[DFT-r2SCAN] YNp3Sb4 in Pm-3m, no. 221: net moment = 1.49 μB/atom
[PET-OMAD-S+D3(BJ) (machine-learned potential)] Sb2Te3 in P-3m1, sheet, 1 layer: energy of formation = 0.03 eV/atom
[DFT-r2SCAN] MnCo5Ga6(001) slab in Immm, no. 71, 6.0-Å-thick slab (remark: doubtful): density of states within about 0.2 eV of the Fermi level = 0.344 states/eV per atom, spin polarisation near the Fermi level = -0.12 %, largest spin moment on one atom = 3.602 μB
[HISS] VNbO4(001) slab in I4_1/a, no. 88, 10.1-Å-thick slab (remark: doubtful: it includes the strain energy of another functional's geometry): surface energy = 0.29 J/m2